Computed values

Ru₂TaHfO₈ (space group C2/m) | r2SCAN | average distance from Ru to its 6 nearest neighbors 2.019 Å